DFT results

compound	system	functional	remark	result
Ir(acac)3 on Ir(211) with 5.5 preadsorbed H atoms per nm²	1.82 nm² cell, acac: acetylacetonate	r2SCAN+rVV10//rev-vdW-DF2	the same calculation in rev-vdW-DF2 missed its lab check on clean surfaces	E_ads (negative if bound) -2.72 eV; adsorption energy difference from the bare surface (positive if weaker) 1.26 eV
Rh(acac)(cod) adsorbed on Rh(211) precovered with 7.9 O per nm²	1.78 nm² cell, acac: acetylacetonate, cod: 1,5-cyclooctadiene	r2SCAN+rVV10//rev-vdW-DF2	the same calculation in rev-vdW-DF2 missed its lab check on clean surfaces; the surface itself rearranges; the slab's lower magnetic state isn't used	E_ads (negative if bound) -2.08 eV